{"compound": "Cs2Cu2NiF6", "space_group": "C2/m", "method": "r2SCAN+U", "magnetic moment per atom [Bohr magnetons per atom]": 0.0}
{"compound": "CaCo2As2", "space_group": "I4/mmm, tetragonal", "method": "r2SCAN meta-GGA", "magnetic moment per atom [Bohr magnetons per atom]": 0.3}
{"compound": "RbPdCr2O8", "space_group": "P-3, trigonal", "method": "r2SCAN meta-GGA", "magnetic moment per atom [Bohr magnetons per atom]": 0.0}
{"compound": "Li3CrH2O2", "space_group": "Cmmm, orthorhombic", "method": "r2SCAN meta-GGA", "magnetic moment per atom [Bohr magnetons per atom]": 0.0}